When TaMoSiC3 (space group Cm) is calculated with AM05, the density of states within about 0.4 eV of the Fermi level is 0.488 states/eV per atom.
We ran DFT-PBEsol on a neutral Li interstitial in CoNiCr4S8 (space group I-4m2) (28-atom cell) (remark: doubtful) and found that its density of states within about 0.4 eV of the Fermi level is 0.509 states/eV per atom, its spin polarisation near the Fermi level is 58.92 %, its net spin moment of the cell is 15.61 μB and its largest spin moment on one atom is 2.424 μB.
We ran DFT-HSE06 on a lead substitutional on iron (Pb(Fe)) in tetragonal Fe2B (space group I4/mcm) (1 out of 16) and found that its density of states within about 0.4 eV of the Fermi level is 0.277 states/eV per atom, its spin polarisation near the Fermi level is -25.08 %, its net spin moment of the cell is 39.57 μB and its largest spin moment on one atom is 3.012 μB.
When Ti4Fe2As3 (space group Amm2) is calculated with PBEsol+SOC, the density of states within about 0.4 eV of the Fermi level is 0.829 states/eV per atom, the largest spin moment on one atom is 1.447 μB and the largest orbital moment on one atom, in size is 0.047 μB.
When Sr2RhPt3Si4 (space group P-4m2) is calculated with DFT-PBEsol, the density of states within about 0.4 eV of the Fermi level is 0.473 states/eV per atom.
We ran optB86b-vdW on a neutral selenium self-interstitial (Se(i)) in CuGeAsSe (space group R3m) (supercell of 28 atoms) and found that its density of states within about 0.4 eV of the Fermi level is 0.312 states/eV per atom.
When a tantalum substitutional on vanadium (Ta(V)) (next to 3 N) in V8Ga2C3N3 (space group P-3m1) (doped with 12.5% tantalum) is calculated with LAK, the density of states within about 0.4 eV of the Fermi level is 0.518 states/eV per atom.
We ran DFT-r2SCAN on neutral iridium on the rhodium site (Ir(Rh)) in Pu2Ir3Rh3B4 (space group P6/mmm) (supercell of 24 atoms) and found that its density of states within about 0.4 eV of the Fermi level is 0.581 states/eV per atom, its spin polarisation near the Fermi level is 60.09 %, its net spin moment of the cell is 21.1 μB and its largest spin moment on one atom is 5.350 μB.
When an arsenic substitutional on sulfur (As(S)) (site 3 of 3) in TaMo3S6Se2 (space group P-6m2) (1 out of 18) is calculated with MVS, the density of states within about 0.4 eV of the Fermi level is 0.271 states/eV per atom.
When La4SbAs2Te (space group P2/m) is calculated with HSE12, the density of states within about 0.4 eV of the Fermi level is 0.245 states/eV per atom.
We ran DFT-r2SCAN on a gallium substitutional on platinum (Ga(Pt)) in La2Pt6PdB (space group R-3m) (1 out of 24) and found that its density of states within about 0.4 eV of the Fermi level is 0.440 states/eV per atom.
We ran DFT-HSE06 on a lithium substitutional on zinc (Li(Zn)) in Sc4Zn (space group I4/mmm) (1 out of 5) and found that its density of states within about 0.4 eV of the Fermi level is 1.028 states/eV per atom.